DFT results

Formula  Space group  Theory  Atomic volume [Å³ per atom]
WS3  P6/mmm  GFN1-xTB (tight binding)  27.6